Calculated properties

* Ca2ScUO6 (space group P21/c): r2SCAN+U sizes of spin moments (with spin-orbit coupling, U) 0.83 μB, net spin moment (with spin-orbit coupling) 0.95 μB per formula unit
* TaFe2Zn (space group Fm-3m): r²SCAN sizes of spin moments (with spin-orbit coupling, Fe) 2.26 μB
* EuPtGe (space group P213): r²SCAN sizes of spin moments (with spin-orbit coupling, Eu) 6.77 μB, net spin moment (with spin-orbit coupling) 6.92 μB per formula unit
* Ca2CrTaO6 (space group I4/m): r2SCAN+U sizes of spin moments (with spin-orbit coupling, Cr) 2.37 μB
* WIr2Al8 (space group Immm): r²SCAN sizes of spin moments (with spin-orbit coupling, W) 0.34 μB
* Cm2O3 (space group P-3m1): r²SCAN sizes of spin moments (with spin-orbit coupling, Cm) 6.13 μB
* Sc4Co2RuSn (space group R-3m): r²SCAN sizes of spin moments (with spin-orbit coupling, Sc) 0.16 μB, sizes of spin moments (with spin-orbit coupling, Co) 1.61 μB, sizes of spin moments (with spin-orbit coupling, Ru) 0.34 μB
* EuSn2Br6 (space group R-3m): r2SCAN+rVV10 sizes of spin moments (with spin-orbit coupling, Eu) 6.84 μB, net spin moment (with spin-orbit coupling) 6.95 μB per formula unit
* RaMn2P2 (space group I4/mmm): r²SCAN sizes of spin moments (with spin-orbit coupling, Mn) 3.75 μB
* Mn2Pu5S12 (space group C2/m): r²SCAN sizes of spin moments (with spin-orbit coupling, Mn) 3.44 μB, sizes of spin moments (with spin-orbit coupling, Pu) 4.30 μB, net spin moment (with spin-orbit coupling) 29.29 μB per formula unit
* CsPu3F9 (space group P-6m2): r2SCAN+U sizes of spin moments (with spin-orbit coupling, Pu) 4.28 μB
* BaLaCoTaO6 (space group Cm): r2SCAN+U sizes of spin moments (with spin-orbit coupling, Co) 2.62 μB
* FeAmO3 (space group Pnma): r2SCAN+U sizes of spin moments (with spin-orbit coupling, Fe) 3.91 μB, sizes of spin moments (with spin-orbit coupling, Am) 5.24 μB, net spin moment (with spin-orbit coupling) 5.83 μB per formula unit
* CaInPuBr6 (space group P-31c): r2SCAN+rVV10 sizes of spin moments (with spin-orbit coupling, Pu) 4.64 μB, net spin moment (with spin-orbit coupling) 4.86 μB per formula unit
* Ti3Au2Zn4 (space group C2/m): r²SCAN sizes of spin moments (with spin-orbit coupling, Ti) 0.75 μB
* Rb2LiNp2S6 (space group C2/m): r2SCAN+rVV10 sizes of spin moments (with spin-orbit coupling, Np) 2.45 μB